Computed values

Crystal  Symmetry  Method  Electronic DOS in a window of about ±0.2 eV centered on the Fermi energy [states/eV per atom]  Average Fermi velocity [10⁵ m/s]
ZnRh$_2$Nb  Fm$\bar{3}$m, #225  vdW-DF2  0.934  2.407